orthorhombic B2NiTi2 in Cmmm by r²SCAN -> formation energy per atom -0.8 eV/atom